DFT results

Task: estimate the HSE06 ΔSCF on r²SCAN+rVV10 geometries result for a C atom (bonded to 3 H and Al; C-Al 1.93 Å) of intact adsorbed AlMe2Cl on amorphous HfO2 with a surface fluorine density of 6.7 nm⁻² (coverage 0.84 per nm²) (remark: not checked against measurements; one small patch, and a learned potential made the glass; the surface is metastable, as it has a lower form).
Answer: C 1s core-electron binding energy shift (ΔCEBE) relative to C attached to 3 H and Al in an isolated (CH3)2AlCl molecule -1.64 eV

Task: estimate the r²SCAN ΔSCF on r²SCAN+rVV10 geometries result for a C atom (in C2H5Zn; bonded to 2 H, C and Zn) of the adsorbed product of the step O-H* + ZnEt2 → O-ZnEt* + C2H6 on (111) face of TiN with a full O adlayer, one-third H-capped, occupying the positions of the missing next N layer (coverage 1.08 per nm²) (remark: not checked against measurements; an idealized termination; the product may have lower forms; the hole is probably overscreened in this small cell).
Answer: core-level C 1s binding-energy shift (relative to C bonded to 2 H, C and Zn in gaseous ZnEt2, after adding the adsorbate-free surface's work function) -1.38 eV and final-state (screening) part of the C 1s shift (relative to C bonded to 2 H, C and Zn in gaseous ZnEt2, after adding the adsorbate-free surface's work function) -1.34 eV

Q: What does RPBE ΔSCF on r²SCAN+rVV10 geometries give for a C atom (bonded to H, 2 C and Mo, and to W of the surface; C-C 1.43 Å, C-Mo 2.26 Å, C-surface W 2.45 Å) of intact adsorbed Mo(C6H6)2 on bare W(110) (coverage 0.88 per nm²) (remark: not checked against measurements; partly dissociated, with a bond stretched by over 18%)?
A: The core-level C 1s binding-energy shift (relative to C bonded to H, 2 C and Mo in gaseous Mo(C6H6)2, after adding the adsorbate-free surface's work function) is -0.34 eV.

Task: estimate the r²SCAN ΔSCF on r²SCAN+rVV10 geometries result for a C atom (in C4H12NO3Si; bonded to 3 H and C; C-C 1.52 Å) of the adsorbed product of the step O-SiH2(NEt2)* + O3 → O-SiH2(NEtCHMe-OOOH)* (earlier: SiH2(NEt2)2 binds at O-H and loses NEt2 as HNEt2) on α-cristobalite SiO2(101) with 4.9 single silanols per nm² (coverage 0.61 per nm²) (remark: not checked against measurements; the product may have lower forms).
Answer: C 1s chemical shift with respect to C bonded to 3 H and C in BDEAS vapor -0.12 eV, initial-state part of the C 1s shift (relative to C bonded to 3 H and C in gaseous SiH2(NEt2)2) 0.48 eV and final-state (screening) part of the C 1s shift (relative to C bonded to 3 H and C in gaseous SiH2(NEt2)2) -0.60 eV

Q: What does r²SCAN ΔSCF on r²SCAN+rVV10 geometries give for a C atom (in C2H10N3Si; bonded to 3 H and N; one of 2 alike) of the adsorbed product of the step N-SiH(NMe2)2* + N2H4 → N-SiH(NMe2)(NHNH2)* + HNMe2 (earlier: SiH(NMe2)3 binds at N-H and loses NMe2 as HNMe2) on β-Si3N4(0001) with 6.0 NH2 and 6.0 NH per nm² (coverage 0.67 per nm²) (remark: not checked against measurements; the product may have lower forms)?
A: The C 1s core-level shift relative to C bonded to 3 H and N in gas-phase SiH(NMe2)3 is -1.18 eV, the C 1s XPS binding energy shift due to initial-state effects, relative to C attached to 3 H and N in 3DMAS vapor is -0.27 eV and the ΔEFS(C 1s) relative to C bonded to 3 H and N in gaseous SiH(NMe2)3 is -0.91 eV.

Task: estimate the HSE06 ΔSCF result for a C atom (bonded to 1 C at 1.51 Å and 3 Si at 1.95 to 1.99 Å; 1.6 Å from the defect's centre; 2.4 Å into the 4H-SiC from the interface) at a Si vacancy (charge +2; 3.8 Å into the 4H-SiC from the interface) in a stack of SiO2 on 4H-SiC(11-20) (remark: atoms' shifts narrowly missed their lab check; one small model of the interface; atoms move off their sites).
Answer: ΔEB(C 1s) relative to the same atom in the defect-free system 1.80 eV

Task: estimate the r²SCAN ΔSCF on r²SCAN+rVV10 geometries result for a C atom (in C7H11NZr; bonded to 3 H and N; one of 2 alike) of the adsorbed product of the step O-H* + O-Zr(C5H5)(NMe2)2* → (O)2Zr(C5H5)(NMe2)* + HNMe2 (earlier: ZrCp(NMe2)3 binds at O-H and loses NMe2 as HNMe2) on hydroxylated monoclinic ZrO2(-111), with 4.5 bridging OH per nm² (coverage 0.75 per nm²) (remark: not checked against measurements; the product may have lower forms).
Answer: C 1s BE shift vs. C bonded to 3 H and N in ZrCp(NMe2)3(g) -0.90 eV, initial-state part of the C 1s shift (relative to C bonded to 3 H and N in gaseous ZrCp(NMe2)3) 0.17 eV and C 1s CLS, final-state part, vs. C bonded to 3 H and N in ZrCp(NMe2)3(g) -1.07 eV

Task: estimate the HSE06 ΔSCF on r²SCAN+rVV10 geometries result for a C atom (in C4H10AlO3; bonded to 3 H and C) of the adsorbed product of the step O-AlEt2* + O3 → O-AlEt(CH2CH2-OOOH)* (earlier: AlEt3 monomer binds at O-H and loses Et as C2H6) on hydroxylated α-Al2O3(0001) surface with 15.3 bridging OH groups per nm² (coverage 0.73 per nm²) (remark: not checked against measurements; the product may have lower forms).
Answer: EB(C 1s) − EB(C 1s of C bonded to 3 H and C in gaseous AlEt3) -1.78 eV